Zr3Ni2Zn9 [Immm]
functional: r2SCAN meta-GGA
shear modulus: 33 GPa
Young's modulus: 92 GPa

triclinic Mn$_{6}$Sr$_{12}$O$_{23}$ [No. 2]
functional: r²SCAN+U+rVV10
shear modulus: 79 GPa
Young's modulus: 197 GPa

ScNiGe [Pnma]
functional: r2SCAN meta-GGA
shear modulus: 69 GPa
Young's modulus: 177 GPa

rhombohedral tristrontium aluminate (Sr$_{3}$Al$_{2}$O$_{6}$) [No. 167]
functional: r²SCAN+rVV10
shear modulus: 48 GPa
Young's modulus: 125 GPa